* MnCl(OH)(H2O)4⁺ (aq), octahedral, quintet: B3LYP-D4/C-PCM with 12 explicit outer waters average manganese–chlorine bond length 2.285 Å, d_avg(Mn–OH) 1.873 Å, average Mn–OH₂ bond length 2.137 Å, count of donated hydrogen bonds to outer-sphere water 8, number of solute–outer water hydrogen bonds with the solute as acceptor 4